Calculated properties

| crystal | symmetry | functional | result |
|---|---|---|---|
| SrCeAgSe2S | Cmcm, #63 | DFT-HSE06 | computed band-gap energy 2.33 eV |
| Ba2MgF6 | I4/mmm, #139 | GW (G0W0 from r²SCAN) | computed minimum direct band gap 11.05 eV; spectral weight of the quasiparticle peak at the VBM 0.80; Z factor at the conduction band edge 0.88; computed band-gap energy (incl. SOC) 10.99 eV; computed minimum vertical band gap in the presence of SOC 11.01 eV |
| FeIrCuZn | I-4m2 | DFT-r2SCAN | dNN(Fe–Cu) 2.57 Å; dNN(Fe–Ir) 2.57 Å; dNN(Ir–Zn) 2.57 Å |
| LiInNpBr6 | P-31c | r²SCAN+rVV10 | computed minimum direct band gap 0.88 eV; computed band-gap energy (incl. SOC) 0.72 eV |
| C6H12CaMnO12 | C2/c, #15 | r²SCAN+U+rVV10 | bulk elastic modulus 33 GPa |
| Tl2NbBr6 | P21/c, #14 | r²SCAN+rVV10 | site-resolved magnetic moment (Nb) 0.68 μ_B |
| Zr5VAu2 | P-4m2 | DFT-r2SCAN | magnetic moment per atom 0.00 μB per atom |
| K2Sc2PaSe6 | C2/m, #12 | r²SCAN+rVV10 | computed band-gap energy 0.43 eV |
| ScMgZn2 | Cmcm, #63 | DFT-r2SCAN | ΔEf -0.28 eV/atom |
| BaPuF6 | Fm-3m, #225 | DFT-r2SCAN | size of the spin moment per plutonium atom with spin-orbit interaction included 3.40 μ_B; net spin moment with SOC 3.85 μB per formula unit |
| BaCaCoO4 | P21/m, #11 | r²SCAN+U | mean atoms-in-molecules (AIM) charge on Ba 1.61 e; mean atoms-in-molecules (AIM) charge on Ca 1.59 e; mean atoms-in-molecules (AIM) charge on Co 1.65 e; mean atoms-in-molecules (AIM) charge on O -1.21 e |
| Y2PSe | I41/amd, #141 | DFT-r2SCAN | imaginary part of the interband dielectric function at 3 eV 4.2; imaginary part of the interband dielectric function at 5 eV 7.8 |